At the r²SCAN level, KCuZnTe2 (I-4m2) shows a theoretical band gap of 1.3 eV. According to r²SCAN, Co3Sn5Ge(10-1) (C2/m) has a work function of 4.4 eV. At the r²SCAN level, Mg3Ag3Au2 (Pmmm) shows a ρ of 9.34 g/cm³, a cohesive energy of the solid of 2.90 eV per atom and a DOS at E_F of 0.286 per eV per atom. According to r²SCAN, Ag2SiP2(211) (I-42d) has a surface energy per unit area of 0.9 J m-2. At the r²SCAN level, ErNbN2 (P63/mmc) shows a bulk modulus B of 257 GPa. At the r2SCAN+rVV10 level, ScInTe3 (R3m) shows a cell volume per atom of 33 Å3/atom. According to r2SCAN+rVV10, B2 CaPd(221) has a surface energy per unit area of 1.0 J m-2. According to r²SCAN, the neutral O vacancy in Ti6O7 (P-1) has a total magnetic moment change ΔM upon vacancy formation of 1.74 μB. According to r²SCAN, TaVO4(100) (I4_1md) has a surface energy per unit area of 0.9 J m-2. At the r2SCAN+rVV10 level, calcium magnesium silicide(001) (Pnma) shows a surface energy per unit area of 1.1 J m-2. At the r2SCAN+rVV10, averaged at 300 K level, CuZn2InSe4 (I-42m) shows a ⟨m_h*⟩ of 0.78 m_e. At the r2SCAN+rVV10 level, NaH8BC4O4 (C2/c) shows a magnetic moment per atom of 0.0 Bohr magnetons per atom. According to the study of doping limits (r2SCAN, against HSE06's band edges), bismuth platinate (Fd-3m) has an n-type Fermi-level pinning position below the conduction band edge of 0.69 eV and a p-type Fermi-level pinning energy above the valence-band maximum of 0.99 eV. At the r²SCAN level, La4B6O15 (C2/c) (remark: without LO-TO splitting) shows a highest phonon wavenumber at q = 0 (without LO–TO splitting) of 1155 cm-1. At the r²SCAN level, Fe6CoGe(0001) (R-3m) shows a r²SCAN ΔE_ads(O) of -0.618 eV. At the RPA on RPBE's orbitals, for r2SCAN's lowest face level, TiGeSi (Cmcm) shows a γ_RPA of 1.43 J m-2.